Q: What does r2SCAN+rVV10 give for MnBr2 (space group R-3m)?
A: The net spin moment is 0.00 Bohr magnetons per atom.

Task: estimate the r2SCAN+D4 result for C3PN3 (space group R3m).
Answer: net spin moment 0.00 Bohr magnetons per atom

Q: What does r2SCAN give for Sr3CuFe2O8 (space group P4/mmm)?
A: The ΔHf is -2.11 eV/atom.

Task: estimate the r2SCAN+rVV10 result for CsTl2Bi3Te6 (space group P-3m1).
Answer: V/N 36.6 Å³/atom